(11-20) Pb4SnSSe4 surface [R3m], 8.5 Å film; HSE; surface energy σ: 0.20 J/m²
Cr2TaNbC4 [R-3m], (11-20) surface, 6.1 Å film; r2SCAN+rVV10 (remark: doubtful: it includes the strain energy of another functional's geometry); surface energy σ: 3.60 J/m²
(110) NbRh2Al3 surface [P4/mmm], 4.2 Å film; r²SCAN; surface energy σ: 1.94 J/m²
Hg2ZnS3 [Cmc21], (100) surface, 6.0 Å film; PBEsol+SOC (remark: doubtful: it includes the strain energy of another functional's geometry); surface energy σ: 0.27 J/m²
Ca3Mg2Al7 [C2/m], (100) surface, 13.8 Å film; MS-B86bl (remark: doubtful: it includes the strain energy of another functional's geometry); surface energy σ: 0.78 J/m²
IrF4 [Fdd2], (100) surface, 11.7 Å film; HSE (remark: doubtful: it includes the strain energy of another functional's geometry); surface energy σ: 0.66 J/m²
(001) CuCo2As2O8 surface [P-1], 6.2 Å film; HSE; surface energy σ: 0.30 J/m²
(010) double perovskite MgLa2IrO6 surface, 5.6 Å film; HSE (remark: doubtful: it includes the strain energy of another functional's geometry); surface energy σ: 1.38 J/m²